Simulation summary

At the HSE level, a Ta_Zr-Sr_Zr pair in monoclinic ZrO2 (charge -2, spin 1/2, about C1 symmetry, nucleus: Zr with 7 O at 2.06 to 2.27 Å, 3.42 Å from the atom with the most spin) (remark: hardly checked against measurements for such a metal; the isotropic part is numerically unsure by about 3 MHz; the isotropic part lacks core polarization) shows an A(⁹¹Zr) principal value (smallest in magnitude) of -10.1 MHz, a zirconium-91 principal hyperfine coupling (intermediate in magnitude) of -11.2 MHz and a ⁹¹Zr principal hyperfine coupling constant of largest magnitude of -11.9 MHz.